crystal; system; functional; remark; result
amorphous multicomponent oxide with In, Ga and Zn cations in a mole ratio of 5:1:3; "O atom (neighbours Zn at 2.03 Å (which has 4 O), Zn at 2.06 Å (4 O), In at 2.24 Å (5 O), In at 2.26 Å (5 O); 2.94 Å from the defect) at an O vacancy (charge +1; the missing O was bonded to 4 In; nearest metals In at 2.0 Å, In at 2.0 Å, In at 2.3 Å, In at 3.6 Å and In at 3.7 Å)"; LAK on r2SCAN geometries; "a learned potential made the glass; it may ionize in a larger cell; this form is never the stable one in HSE06"; "integrated s spin density within the atom's PAW sphere 0.004 electrons; spin-up minus spin-down p occupancy of the atom's PAW sphere 0.039 electrons"
amorphous indium zinc oxide with an atomic In:Zn ratio of 1:5; "In atom (neighbours O at 2.10, 2.11, 2.18, 2.22 and 2.34 Å; nearest metal Zn at 3.01 Å; 6.63 Å from the defect) at an O vacancy (charge +1; the missing O was bonded to 2 In and 2 Zn; nearest metals Zn at 2.0 Å, In at 2.3 Å, Zn at 2.5 Å, In at 2.9 Å and Zn at 3.3 Å)"; r2SCAN meta-GGA; "a learned potential made the glass; it may ionize in a larger cell; this form is never the stable one in HSE06"; "integrated s spin density within the atom's PAW sphere 0.004 electrons; spin-up minus spin-down p occupancy of the atom's PAW sphere 0.000 electrons; local d spin magnetization in the PAW sphere 0.000 electrons"
reduced-density amorphous InGaZnO4 (ρ = 5.24 g cm⁻³); "Ga atom (neighbours O at 1.84, 1.87, 1.88 and 1.94 Å; nearest metal Zn at 3.05 Å; 3.89 Å from the defect) at an O vacancy (charge +1; the missing O was bonded to 2 Ga and 1 Zn; nearest metals Ga at 1.8 Å, Ga at 1.8 Å, Zn at 2.1 Å, Zn at 2.9 Å and Zn at 3.6 Å)"; HSE06 on r2SCAN geometries; "a learned potential made the glass; the structure isn't a minimum in HSE06; this form is never the stable one in HSE06"; "integrated s spin density within the atom's PAW sphere 0.004 electrons; spin-up minus spin-down p occupancy of the atom's PAW sphere 0.004 electrons; local d spin magnetization in the PAW sphere 0.001 electrons"
amorphous In-Ga oxide (In:Ga = 1:1); "In atom (neighbours O at 2.07, 2.13, 2.14 and 2.26 Å; nearest metal Ga at 2.93 Å; 1.91 Å from the defect) at an O vacancy (charge +1; the missing O was bonded to 2 In and 1 Ga; nearest metals Ga at 1.7 Å, In at 1.9 Å, In at 2.7 Å, Ga at 3.1 Å and Ga at 3.3 Å)"; HSE06 on r2SCAN geometries; "a learned potential made the glass; this form is never the stable one in HSE06"; "integrated s spin density within the atom's PAW sphere 0.062 electrons; spin-up minus spin-down p occupancy of the atom's PAW sphere 0.054 electrons; local d spin magnetization in the PAW sphere 0.013 electrons"
amorphous multicomponent oxide with In, Ga and Zn cations in a mole ratio of 1:2:1; "Ga atom (neighbours O at 1.87, 1.91 and 1.92 Å; nearest metal Zn at 2.99 Å; 1.64 Å from the defect) with the most spin in its sphere at an O vacancy (charge +1; the missing O was bonded to 2 Ga and 1 Zn; nearest metals Ga at 1.6 Å, Zn at 2.6 Å, Ga at 2.7 Å, Ga at 2.9 Å and Ga at 3.1 Å)"; LAK on r2SCAN geometries; "a learned potential made the glass; this form is never the stable one in HSE06"; "integrated s spin density within the atom's PAW sphere 0.165 electrons; spin-up minus spin-down p occupancy of the atom's PAW sphere 0.115 electrons; local d spin magnetization in the PAW sphere 0.004 electrons"
amorphous multicomponent oxide with In, Ga and Zn cations in a mole ratio of 2:1:1; "Ga atom (neighbours O at 1.84, 1.86 and 1.95 Å; nearest metal Zn at 2.83 Å; 1.81 Å from the defect) with the most spin in its sphere at an O vacancy (charge +1; the missing O was bonded to 1 Ga and 2 Zn; nearest metals Ga at 1.8 Å, Zn at 2.0 Å, Zn at 2.8 Å, Zn at 3.0 Å and Zn at 3.3 Å)"; r2SCAN meta-GGA; "a learned potential made the glass; this form is never the stable one in HSE06"; "integrated s spin density within the atom's PAW sphere 0.116 electrons; spin-up minus spin-down p occupancy of the atom's PAW sphere 0.121 electrons; local d spin magnetization in the PAW sphere 0.004 electrons"
amorphous multicomponent oxide with In, Ga and Zn cations in a mole ratio of 1:3:2; "Ga atom (neighbours O at 1.80, 1.83, 1.87 and 1.91 Å; nearest metal Zn at 3.05 Å; 4.17 Å from the defect) at an O vacancy (charge +1; the missing O was bonded to 1 In, 1 Ga and 1 Zn; nearest metals Ga at 1.7 Å, Zn at 2.0 Å, In at 2.5 Å, Ga at 3.1 Å and In at 3.5 Å)"; LAK on r2SCAN geometries; "a learned potential made the glass; this form is never the stable one in HSE06"; "integrated s spin density within the atom's PAW sphere 0.003 electrons; spin-up minus spin-down p occupancy of the atom's PAW sphere 0.005 electrons; local d spin magnetization in the PAW sphere 0.002 electrons"
amorphous Ga-Zn oxide (Ga:Zn = 2:1); "O atom (neighbours Zn at 1.86 Å (which has 3 O), Zn at 1.90 Å (4 O), Zn at 1.91 Å (4 O); 2.55 Å from the defect) at interstitial H (charge 0; as H on metal; nearest metals Zn at 1.7 Å, Zn at 2.8 Å, Ga at 3.2 Å, Ga at 3.3 Å and Ga at 3.4 Å)"; LAK on r2SCAN geometries; "a learned potential made the glass; this form is never the stable one in HSE06"; "integrated s spin density within the atom's PAW sphere 0.005 electrons; spin-up minus spin-down p occupancy of the atom's PAW sphere 0.189 electrons"
amorphous multicomponent oxide with In, Ga and Zn cations in a mole ratio of 4:2:3; "Ga atom (neighbours O at 1.82, 1.84 and 1.86 Å; nearest metal Zn at 2.81 Å; 1.65 Å from the defect) with the most spin in its sphere at an O vacancy (charge +1; the missing O was bonded to 1 In, 1 Ga and 1 Zn; nearest metals Ga at 1.7 Å, In at 2.0 Å, Zn at 2.3 Å, In at 3.2 Å and Zn at 3.4 Å)"; r2SCAN meta-GGA; "a learned potential made the glass; this form is never the stable one in HSE06"; "integrated s spin density within the atom's PAW sphere 0.057 electrons; spin-up minus spin-down p occupancy of the atom's PAW sphere 0.091 electrons; local d spin magnetization in the PAW sphere 0.009 electrons"
amorphous indium zinc oxide with an atomic In:Zn ratio of 2:1; "O atom (neighbours Zn at 2.01 Å (which has 4 O), In at 2.17 Å (6 O), In at 2.18 Å (5 O), In at 2.32 Å (6 O); 2.54 Å from the defect) at interstitial H (charge 0; as H on metal; nearest metals Zn at 1.7 Å, In at 2.3 Å, Zn at 2.4 Å, Zn at 2.6 Å and In at 3.2 Å)"; LAK on r2SCAN geometries; "a learned potential made the glass; the structure isn't a minimum in HSE06; this form is never the stable one in HSE06"; "integrated s spin density within the atom's PAW sphere 0.004 electrons; spin-up minus spin-down p occupancy of the atom's PAW sphere 0.126 electrons"
amorphous multicomponent oxide with In, Ga and Zn cations in a mole ratio of 5:1:6; "Zn atom (neighbours O at 1.90, 1.98 and 2.00 Å; nearest metal Zn at 2.80 Å; 1.89 Å from the defect) with the most spin in its sphere at an O vacancy holding one H (charge 0; as H on metal; the missing O was bonded to 1 In and 3 Zn; nearest metals Zn at 1.9 Å, Zn at 2.0 Å, In at 2.2 Å, Zn at 2.2 Å and Zn at 3.1 Å)"; r2SCAN meta-GGA; "a learned potential made the glass; it may ionize in a larger cell; this form is never the stable one in HSE06"; "integrated s spin density within the atom's PAW sphere 0.054 electrons; spin-up minus spin-down p occupancy of the atom's PAW sphere 0.042 electrons; local d spin magnetization in the PAW sphere 0.006 electrons"
amorphous indium gallium oxide with an atomic In:Ga ratio of 1:5; "In atom (neighbours O at 2.10, 2.14, 2.16, 2.16, 2.17 and 2.34 Å; nearest metal Ga at 2.95 Å; 4.62 Å from the defect) at an O vacancy (charge +1; the missing O was bonded to 3 Ga; nearest metals Ga at 1.5 Å, Ga at 2.4 Å, Ga at 2.7 Å, Ga at 2.8 Å and Ga at 3.1 Å)"; HSE06 on r2SCAN geometries; "a learned potential made the glass; it may ionize in a larger cell; this form is never the stable one in HSE06"; "integrated s spin density within the atom's PAW sphere 0.011 electrons; spin-up minus spin-down p occupancy of the atom's PAW sphere 0.004 electrons; local d spin magnetization in the PAW sphere 0.001 electrons"
amorphous gallium zinc oxide with an atomic Ga:Zn ratio of 1:2; "O atom (neighbours Ga at 1.83 Å (which has 3 O), Ga at 1.85 Å (4 O), Zn at 1.92 Å (4 O); 2.79 Å from the defect) at an O vacancy (charge +1; the missing O was bonded to 1 Ga and 3 Zn; nearest metals Ga at 1.6 Å, Zn at 2.0 Å, Zn at 2.2 Å, Zn at 2.3 Å and Zn at 3.2 Å)"; HSE06 on r2SCAN geometries; "a learned potential made the glass; this form is never the stable one in HSE06"; "integrated s spin density within the atom's PAW sphere 0.007 electrons; spin-up minus spin-down p occupancy of the atom's PAW sphere 0.037 electrons"
amorphous gallium zinc oxide with an atomic Ga:Zn ratio of 1:5; "Ga atom (neighbours O at 1.80, 1.84, 1.89 and 1.89 Å; nearest metal Zn at 2.65 Å; 3.98 Å from the defect) at an O vacancy holding one H (charge 0; as H on metal; the missing O was bonded to 4 Zn; nearest metals Zn at 1.8 Å, Zn at 1.8 Å, Zn at 2.2 Å, Zn at 2.7 Å and Zn at 3.3 Å)"; LAK on r2SCAN geometries; "a learned potential made the glass; it may ionize in a larger cell; this form is never the stable one in HSE06"; "integrated s spin density within the atom's PAW sphere 0.005 electrons; spin-up minus spin-down p occupancy of the atom's PAW sphere 0.004 electrons; local d spin magnetization in the PAW sphere 0.000 electrons"
amorphous multicomponent oxide with In, Ga and Zn cations in a mole ratio of 3:1:2; "Zn atom (neighbours O at 1.85, 1.88 and 1.93 Å; nearest metal Ga at 2.78 Å; 2.17 Å from the defect) at an O vacancy (charge +1; the missing O was bonded to 1 In and 2 Zn; nearest metals In at 2.0 Å, Zn at 2.1 Å, Zn at 2.2 Å, In at 3.3 Å and Ga at 3.5 Å)"; HSE06 on r2SCAN geometries; "a learned potential made the glass; this form is never the stable one in HSE06"; "integrated s spin density within the atom's PAW sphere 0.004 electrons; spin-up minus spin-down p occupancy of the atom's PAW sphere 0.012 electrons; local d spin magnetization in the PAW sphere 0.008 electrons"
amorphous multicomponent oxide with In, Ga and Zn cations in a mole ratio of 1:4:1; "In atom (neighbours O at 2.11, 2.20, 2.20, 2.23, 2.24 and 2.33 Å; nearest metal Ga at 3.26 Å; 4.68 Å from the defect) at an O vacancy (charge +1; the missing O was bonded to 1 In, 2 Ga and 1 Zn; nearest metals In at 2.1 Å, Ga at 2.4 Å, Zn at 2.6 Å, Ga at 2.8 Å and Zn at 3.2 Å)"; HSE06 on r2SCAN geometries; "a learned potential made the glass; this form is never the stable one in HSE06"; "integrated s spin density within the atom's PAW sphere 0.003 electrons; spin-up minus spin-down p occupancy of the atom's PAW sphere 0.000 electrons; local d spin magnetization in the PAW sphere 0.000 electrons"
amorphous In-Zn oxide (In:Zn = 1:1); "In atom (neighbours O at 2.05, 2.07, 2.11 and 2.20 Å; H at 2.07 Å; nearest metal Zn at 3.05 Å; 2.07 Å from the defect) at interstitial H (charge 0; as H on metal; nearest metals Zn at 1.7 Å, In at 2.1 Å, In at 2.4 Å, In at 3.0 Å and In at 3.3 Å)"; LAK on r2SCAN geometries; "a learned potential made the glass; the structure isn't a minimum in HSE06; this form is never the stable one in HSE06"; "integrated s spin density within the atom's PAW sphere -0.004 electrons; spin-up minus spin-down p occupancy of the atom's PAW sphere 0.001 electrons; local d spin magnetization in the PAW sphere 0.009 electrons"
amorphous multicomponent oxide with In, Ga and Zn cations in a mole ratio of 3:1:1; "In atom (neighbours O at 2.07, 2.11, 2.13, 2.16 and 2.22 Å; nearest metal In at 3.25 Å; 3.79 Å from the defect) at an O vacancy (charge +1; the missing O was bonded to 1 In and 3 Zn; nearest metals In at 2.1 Å, Zn at 2.2 Å, Zn at 2.5 Å, Zn at 2.7 Å and Zn at 3.3 Å)"; r2SCAN meta-GGA; "a learned potential made the glass; it may ionize in a larger cell; this form is never the stable one in HSE06"; "integrated s spin density within the atom's PAW sphere 0.006 electrons; spin-up minus spin-down p occupancy of the atom's PAW sphere 0.001 electrons; local d spin magnetization in the PAW sphere 0.000 electrons"
amorphous indium gallium oxide with an atomic In:Ga ratio of 2:1; "In atom (neighbours O at 2.12, 2.14, 2.15, 2.16 and 2.25 Å; nearest metal In at 3.21 Å; 4.45 Å from the defect) at an O vacancy (charge +1; the missing O was bonded to 2 In and 1 Ga; nearest metals In at 1.8 Å, In at 2.1 Å, Ga at 2.6 Å, Ga at 3.2 Å and Ga at 3.4 Å)"; HSE06 on r2SCAN geometries; "a learned potential made the glass; this form is never the stable one in HSE06"; "integrated s spin density within the atom's PAW sphere 0.003 electrons; spin-up minus spin-down p occupancy of the atom's PAW sphere -0.001 electrons; local d spin magnetization in the PAW sphere 0.001 electrons"
amorphous In-Zn oxide (In:Zn = 1:3); "In atom (neighbours O at 2.07, 2.10, 2.21, 2.21 and 2.27 Å; nearest metal Zn at 3.37 Å; 4.42 Å from the defect) at an O vacancy (charge +1; the missing O was bonded to 2 In and 2 Zn; nearest metals In at 1.8 Å, In at 2.3 Å, Zn at 2.5 Å, Zn at 2.9 Å and Zn at 2.9 Å)"; HSE06 on r2SCAN geometries; "a learned potential made the glass; it may ionize in a larger cell; this form is never the stable one in HSE06"; "integrated s spin density within the atom's PAW sphere 0.003 electrons; spin-up minus spin-down p occupancy of the atom's PAW sphere 0.000 electrons; local d spin magnetization in the PAW sphere 0.000 electrons"
amorphous gallium zinc oxide with an atomic Ga:Zn ratio of 1:1; "Zn atom (neighbours O at 1.91, 1.96 and 1.97 Å; nearest metal Zn at 2.85 Å; 2.38 Å from the defect) at an O vacancy holding one H (charge 0; as H on metal; the missing O was bonded to 1 Ga and 3 Zn; nearest metals Ga at 1.9 Å, Zn at 2.4 Å, Zn at 2.6 Å, Ga at 2.8 Å and Zn at 2.9 Å)"; r2SCAN meta-GGA; "a learned potential made the glass; this form is never the stable one in HSE06"; "integrated s spin density within the atom's PAW sphere 0.031 electrons; spin-up minus spin-down p occupancy of the atom's PAW sphere 0.038 electrons; local d spin magnetization in the PAW sphere 0.010 electrons"
amorphous multicomponent oxide with In, Ga and Zn cations in a mole ratio of 1:3:6; "O atom (neighbours Ga at 1.83 Å (which has 3 O), Zn at 1.97 Å (4 O), Zn at 2.01 Å (4 O), Zn at 2.22 Å (4 O); 3.1 Å from the defect) at an O vacancy (charge +1; the missing O was bonded to 1 Ga and 3 Zn; nearest metals Zn at 1.8 Å, Ga at 1.8 Å, Zn at 2.4 Å, Zn at 2.7 Å and Zn at 3.3 Å)"; r2SCAN meta-GGA; "a learned potential made the glass; this form is never the stable one in HSE06"; "integrated s spin density within the atom's PAW sphere 0.004 electrons; spin-up minus spin-down p occupancy of the atom's PAW sphere 0.061 electrons"
amorphous multicomponent oxide with In, Ga and Zn cations in a mole ratio of 2:1:3; "In atom (neighbours O at 2.03, 2.16, 2.18 and 2.27 Å; nearest metal Zn at 2.80 Å; 1.98 Å from the defect) with the most spin in its sphere at an O vacancy (charge +1; the missing O was bonded to 1 In and 2 Zn; nearest metals Zn at 1.5 Å, In at 2.0 Å, Zn at 2.6 Å, Zn at 3.3 Å and Zn at 3.4 Å)"; LAK on r2SCAN geometries; "a learned potential made the glass; it may ionize in a larger cell; this form is never the stable one in HSE06"; "integrated s spin density within the atom's PAW sphere 0.070 electrons; spin-up minus spin-down p occupancy of the atom's PAW sphere 0.055 electrons; local d spin magnetization in the PAW sphere 0.014 electrons"
amorphous In-Ga-Zn oxide (In:Ga:Zn = 2:1:2); "Zn atom (neighbours O at 1.97, 1.98, 1.99 and 2.09 Å; nearest metal Zn at 2.89 Å; 4.09 Å from the defect) at interstitial H (charge 0; as H on metal; nearest metals Zn at 1.7 Å, Ga at 3.0 Å, Zn at 3.4 Å, In at 3.4 Å and In at 3.5 Å)"; LAK on r2SCAN geometries; "a learned potential made the glass; the structure isn't a minimum in HSE06; this form is never the stable one in HSE06"; "integrated s spin density within the atom's PAW sphere -0.001 electrons; spin-up minus spin-down p occupancy of the atom's PAW sphere 0.000 electrons; local d spin magnetization in the PAW sphere 0.004 electrons"